First-principles data

Task: estimate the MACE-MPA-0 (machine-learned potential) result for a tantalum atom occupying a tungsten lattice site in hexagonal NbWSe₂Te₂ (P6̄m2, No. 187) (1 in 4) (remark: doubtful: it includes the strain energy of another functional's geometry).
Answer: substitution energy E_sub -0.43 eV

Q: What does DFT-LDA give for the (110) surface of CoAgAl2 (P4/mmm) (8.2 Å film) (remark: doubtful: it includes the strain energy of another functional's geometry)?
A: The surface energy is 1.76 J/m2.

Task: estimate the MS2 result for monoclinic OsFeNi₂B₄ (Pm, No. 6).
Answer: N(E) within ~0.4 eV of EF 0.382 states/eV per atom

Task: estimate the DFT (PBEsol) result for Al substituting for Sn (site 1 of 3) in SnSi3 (Cm) (16.7% Al).
Answer: N(E) within ~0.4 eV of EF 0.128 states/eV per atom

Q: What does PBE+D3(BJ) give for rhombohedral BiAsSeTe₂ (R3m, No. 160)?
A: The atomic volume is 28.2 Å³ per atom.

Task: estimate the DFT (PBE) result for neutral lithium at an interstitial site in tetragonal BaSrTi₂O₆ (BST 50/50) (P4mm, No. 99) (30-atom cell) (remark: doubtful).
Answer: total spin moment ms of the cell 0.250 μB and highest spin magnetic moment among all atomic sites 0.042 μB

Task: estimate the GLLB-SC result for the (001) surface plane of ferruccite (sodium fluoborate) (Cmcm, No. 63) (13.7 Å film).
Answer: calculated minimum direct band gap 14.90 eV

Q: What does SevenNet-0+D3(BJ) (machine-learned potential) give for the (101) surface of ZrO2 (P42/nmc) (5.9 Å film)?
A: The surface energy is 1.24 J/m2.
When ZrO2 (tetragonal, P42/nmc) is measured, the mean surface energy is 0.9 J/m² (powder, nanostructure, surface enthalpy, nanocrystalline, area from XRD crystallite size, oxide melt solution calorimetry).

Q: What does r2SCAN meta-GGA give for the (112̄0) surface plane of hexagonal TaPbSe₂ (P6̄m2, No. 187) (3.5 Å film) (remark: doubtful)?
A: The N(E) within ~0.2 eV of EF is 0.432 states/eV per atom.

Task: estimate the DFT (PBEsol) result for alpha-copper indium selenide.
Answer: formation energy from the elements -0.41 eV/atom
As measured, CuInSe2 (I-42d) has a formation enthalpy of -200 kJ/mol, or -0.52 eV/atom.

Task: estimate the r2SCAN meta-GGA result for a germanium atom occupying a silicon lattice site (next to 2 Si, 3 Ti and 4 Zr) in orthorhombic ordered Zr₀.₅Ti₀.₅Si (Pmn2₁, No. 31) (1 in 16).
Answer: cell length a 3.720 Å, cell parameter along the b axis 6.763 Å, c lattice constant 5.180 Å, mean dopant–neighbour distance over the 9 closest atoms 2.681 Å and lattice volume change on a per-atom basis 0.436 %

Q: What does LDA (VWN) give for a 2D sheet of γ-indium sulphide (P3̄m1, No. 164) (1 layer)?
A: The calculated band gap Eg is 0.93 eV.
In experiments on In2S3 (γ, P-3m1), the optical gap is 1.44 eV (300 K, Sb-doped, absorption).

Task: estimate the AM05 result for trigonal B₂NAs (P3m1, No. 156).
Answer: calculated band gap Eg 0.00 eV

Q: What does DFT (PBEsol) give for the (10-10) surface of AlGaN2 (R-3m) (4.3 Å film)?
A: The conduction band minimum below the vacuum level is 3.79 eV.

Task: estimate the MS2 result for a neutral Ge-on-Te antisite in a sheet of GaGeTe (24-atom cell, from the pure elements) (remark: doubtful: it includes the strain energy of another functional's geometry).
Answer: E_f 1.92 eV

Q: What does TPSS give for orthorhombic GeSi₅ (Imm2, No. 44)?
A: The calculated largest gap near EF is 0.687 eV and the calculated HOMO-LUMO energy gap ΔEHL is 0.687 eV.